1. interstitial H in amorphous In-Ga-Sn oxide (In:Ga:Sn = 4:1:1), charge -1, as a hydroxyl whose O is bonded to Ga at 1.93 Å, In at 2.24 Å, In at 2.27 Å, with the next O 1.89 Å from H: r²SCAN (remark: a learned potential made the glass; this method's wavenumbers just missed their lab check) harmonic vibrational frequency of the O-H stretch 3321 1/cm, d_O-H 0.987 Å, Bader net charge on hydrogen 0.64 e
2. interstitial hydrogen in amorphous indium niobium oxide (In:Nb = 5:1), in charge state -1, bonded as H–O(In)2 with O–In distances 2.17, 2.18 Å, next O 2.28 Å from H: r²SCAN (remark: a learned potential made the glass; this method's wavenumbers just missed their lab check) harmonic vibrational frequency of the O-H stretch 3713 1/cm, d_O-H 0.966 Å, Bader net charge on hydrogen 0.57 e
3. hydrogen interstitial (H_i) in a-In-Si-Zn-O with In:Si:Zn = 3:1:2, charge -1, H bonded to an O whose neighbours are Zn at 1.98 Å, Zn at 2.06 Å, In at 2.17 Å, next O at 1.5 Å from the H: r²SCAN (remark: a learned potential made the glass; this method's wavenumbers just missed their lab check) harmonic vibrational frequency of the O-H stretch 2750 1/cm, d_O-H 1.013 Å, Bader net charge on hydrogen 0.62 e
4. interstitial H in amorphous In-Sn oxide (In:Sn = 5:1), charge +1, as a hydroxyl whose O is bonded to In at 2.17 Å, In at 2.31 Å, In at 2.33 Å, with the next O 1.78 Å from H: r²SCAN (remark: a learned potential made the glass; this method's wavenumbers just missed their lab check) harmonic vibrational frequency of the O-H stretch 3178 1/cm, d_O-H 0.993 Å, Bader net charge on hydrogen 0.62 e
5. hydrogen interstitial (H_i) in a-In-Sn-Zn-O with In:Sn:Zn = 4:1:1, in charge state +1, bonded as H–O(In)2 with O–In distances 2.13, 2.17 Å, next O 1.72 Å from H: r²SCAN (remark: a learned potential made the glass; this method's wavenumbers just missed their lab check) harmonic vibrational frequency of the O-H stretch 3310 1/cm, d_O-H 0.984 Å, Bader net charge on hydrogen 0.60 e
6. H interstitial in low-density amorphous InGaZnO4 (4.75 g/cm³), hydrogen forming a hydroxyl on oxygen bound to Ga, Zn and In at 2.05, 2.15 and 2.33 Å, closest other O 2.32 Å from H, charge state +1: r²SCAN (remark: a learned potential made the glass; this method's wavenumbers just missed their lab check) harmonic vibrational frequency of the O-H stretch 3658 1/cm, d_O-H 0.972 Å, Bader net charge on hydrogen 0.59 e
7. hydrogen interstitial (H_i) in a-In-Sn-Zn-O with In:Sn:Zn = 1:1:1, q = +1, H attached to an O that binds Zn at 1.96 Å, In at 2.08 Å and In at 2.24 Å, with the second-nearest O 1.5 Å from H: r²SCAN (remark: a learned potential made the glass; this method's wavenumbers just missed their lab check) harmonic vibrational frequency of the O-H stretch 2538 1/cm, d_O-H 1.025 Å, Bader net charge on hydrogen 0.63 e
8. hydrogen interstitial (H_i) in a-In-W-Zn-O with In:W:Zn = 3:1:2, -1 charge, hydroxyl H on an O linked to Zn at 1.97, 1.97, 2.43 Å, next O at 2.07 Å from H: r²SCAN (remark: a learned potential made the glass; this method's wavenumbers just missed their lab check) harmonic vibrational frequency of the O-H stretch 3622 1/cm, d_O-H 0.970 Å, Bader net charge on hydrogen 0.57 e
9. interstitial H in amorphous In-W oxide (In:W = 5:1), charge +1, as a hydroxyl whose O is bonded to In at 2.14 Å, In at 2.27 Å, In at 2.30 Å, with the next O 1.98 Å from H: r²SCAN (remark: a learned potential made the glass; this method's wavenumbers just missed their lab check) harmonic vibrational frequency of the O-H stretch 3546 1/cm, d_O-H 0.975 Å, Bader net charge on hydrogen 0.61 e
10. hydrogen interstitial (H_i) in a-In-Hf-Zn-O with In:Hf:Zn = 3:1:2, total charge -1, hydroxyl with metal–O distances 2.13 Å (In), 2.24 Å (Hf), 2.24 Å (In), H lying 1.65 Å from the nearest other O: r²SCAN (remark: a learned potential made the glass; this method's wavenumbers just missed their lab check) harmonic vibrational frequency of the O-H stretch 3037 1/cm, d_O-H 0.997 Å, Bader net charge on hydrogen 0.58 e
11. interstitial H in amorphous In-Sn oxide (In:Sn = 9:1), charge -1, as a hydroxyl whose O is bonded to In at 2.09 Å, In at 2.16 Å, with the next O 1.53 Å from H: r²SCAN (remark: a learned potential made the glass; this method's wavenumbers just missed their lab check) harmonic vibrational frequency of the O-H stretch 2955 1/cm, d_O-H 1.001 Å, Bader net charge on hydrogen 0.61 e
12. interstitial hydrogen in amorphous indium hafnium oxide (In:Hf = 5:1), q = -1, H attached to an O that binds Hf at 2.19 Å, In at 2.27 Å and In at 2.33 Å, with the second-nearest O 2.02 Å from H: r²SCAN (remark: a learned potential made the glass; this method's wavenumbers just missed their lab check) harmonic vibrational frequency of the O-H stretch 3672 1/cm, d_O-H 0.969 Å, Bader net charge on hydrogen 0.60 e